DFT results

[DFT (PBEsol)] SnHfN2 [Ima2], on the lattice of SnGeN2: ⟨dNN⟩ = 2.005 Å, average nearest-neighbor distance at the 4-coordinate Hf site = 1.980 Å
[DFT (PBE)] MoCoSi [P-62m, hexagonal], +1.5% strain along [11-20], no Poisson relaxation: ⟨dNN⟩ = 2.388 Å, shortest center-to-vertex distance in the Mo coordination polyhedron = 2.517 Å, longest Mo bond length in the first coordination shell = 3.185 Å
[PBE+D3(BJ)] SnPtSe4 [P2/m], on the lattice of TiPtSe4: ⟨dNN⟩ = 2.521 Å, average nearest-neighbor distance at the 6-coordinate Sn site = 2.637 Å
[DFT (PBEsol)] SnSi2 [C2/m, monoclinic], +2% strain along [001], no Poisson relaxation: ⟨dNN⟩ = 2.457 Å, shortest center-to-vertex distance in the Sn coordination polyhedron = 2.588 Å, longest Sn bond length in the first coordination shell = 2.775 Å
[DFT (PBE)] ordered NbAs0.5P0.5 [Imm2, orthorhombic], +1% strain along [100], no Poisson relaxation: ⟨dNN⟩ = 2.577 Å, shortest center-to-vertex distance in the As coordination polyhedron = 2.625 Å, longest As bond length in the first coordination shell = 2.637 Å
[DFT (PBEsol)] neodymium oxybromide (NdOBr) [Cmme, orthorhombic], +1.5% strain along [100], no Poisson relaxation: ⟨dNN⟩ = 2.605 Å, shortest center-to-vertex distance in the O coordination polyhedron = 2.318 Å, longest O bond length in the first coordination shell = 2.318 Å
[DFT (PBE)] Ca2Hg3Ge [R-3m, rhombohedral], +3% strain along [11-20], no Poisson relaxation: ⟨dNN⟩ = 3.132 Å, shortest center-to-vertex distance in the Ge coordination polyhedron = 3.044 Å, longest Ge bond length in the first coordination shell = 3.065 Å
[DFT (PBEsol)] titanium dioxide-II [Pbcn, orthorhombic], -1.5% equibiaxial strain in (001), other strain components zero: ⟨dNN⟩ = 1.860 Å, shortest center-to-vertex distance in the O coordination polyhedron = 1.860 Å, longest O bond length in the first coordination shell = 2.048 Å
[DFT (PBEsol)] SnGe5Si10 [P1], -3.6% uniaxial strain along [010], other dimensions held: ⟨dNN⟩ = 2.347 Å, shortest center-to-vertex distance in the Sn coordination polyhedron = 2.489 Å, longest Sn bond length in the first coordination shell = 2.536 Å
[DFT (r2SCAN)] aluminum monoxycarbide (Al2CO) [P3m1, trigonal], in the Ga2CO lattice: ⟨dNN⟩ = 1.955 Å, average nearest-neighbor distance at the 4-coordinate Al site = 2.005 Å
[DFT (PBEsol)] Pb2SeSO6 [Pm, monoclinic], +2% equibiaxial strain in (010), other strain components zero: ⟨dNN⟩ = 1.810 Å, shortest center-to-vertex distance in the Pb coordination polyhedron = 2.505 Å, longest Pb bond length in the first coordination shell = 3.042 Å
[DFT (r2SCAN)] MgCdZn2O4 [Pm, monoclinic], +3% shear, axes [100] and [010]: ⟨dNN⟩ = 1.993 Å, shortest center-to-vertex distance in the Mg coordination polyhedron = 1.976 Å, longest Mg bond length in the first coordination shell = 2.007 Å